Computed values

| compound | symmetry | system | method | remark | result |
|---|---|---|---|---|---|
| In1 Pt2 Tb1 | P6$_{3}$/mmc | - | r2SCAN | 4f levels left out | calculated electronic band gap 0.0 eV |
| Ag1 Cd2 | Fm$\bar{3}$m | - | r2SCAN | - | density ρ 8.01 g cm⁻³; energy above the convex hull of competing phases 106 meV/atom; E$_{coh}$ per atom 1.62 eV per atom; DOS at the Fermi level 0.40 per eV per atom |
| N4 Th1 Y4 | I4/m | - | r2SCAN | - | total magnetic moment per atom 0.0 μB/atom |
| Fe5 Ga4 Tc1 | Pmmm | - | r2SCAN | - | density ρ 8.34 g cm⁻³; energy above the convex hull of competing phases 130 meV/atom; E$_{coh}$ per atom 4.14 eV per atom; DOS at the Fermi level 0.37 per eV per atom |
| GaSbO4 | Cmmm | - | PBEsol | - | G 99 GPa; elastic modulus (E) 253 GPa |
| Ge1 Pd1 Sb1 | P2$_{1}$/c | (100) surface | RPBE | - | E$_{ads}$(N) from RPBE 1.44 eV |
| F6 Ga1 Li1 Rb2 | R$\bar{3}$m | - | r2SCAN | - | G 26 GPa; elastic modulus (E) 67 GPa |
| Al1 Na1 Po2 | I4/mcm | neutral aluminum vacancy defect, Al-rich conditions | r2SCAN+rVV10 | - | defect formation energy 2.9 eV |
| InGaSnO5 | P2/m | - | HSE06 | - | calculated electronic band gap 3.3 eV |
| Fe3 Ga2 Mn3 | Pmmm | ion: Fe, by: vacancy, directions: 1 | a learned potential (on structures that it relaxed and DFT didn't) | - | MLIP migration energy for vacancy-mediated Fe diffusion along the most favorable pathway 1.11 eV |
| Sc1 Si1 | Pnma | - | r2SCAN | - | total magnetic moment per atom 0.0 μB/atom |
| As7 In8 P1 S32 | I$\bar{4}$ | - | HSEsol | - | calculated fundamental gap including spin–orbit effects 2.99 eV; density ρ 3.43 g cm⁻³; energy above the convex hull of competing phases 66 meV/atom |